Calculated properties

## SnWO5 (tin tungsten oxide) in Pmm2, #25, at 12 GPa
PBEsol results
calculated E_gap: 0.00 eV

## La4PdNiO8 (lanthanum palladium nickel oxide) in C2/m, #12, at 1.5 GPa
r2SCAN+rVV10 results
remark: not the ground state
magnetic moment per atom: 0.14 μ_B/atom

## Se in Pmma, #51, -0.75% biaxial strain in the (010) plane
PBEsol results
D(E) averaged from about 0.2 eV below to about 0.2 eV above EF: 0.482 states/eV per atom
average in-plane stress (tensile positive): -1.018 GPa

## ordered In0.125Ga0.875Se0.875S0.125 in P3m1, #156
PET-OMAD-S+D3(BJ) (machine-learned potential) results
bulk modulus B0: 38 GPa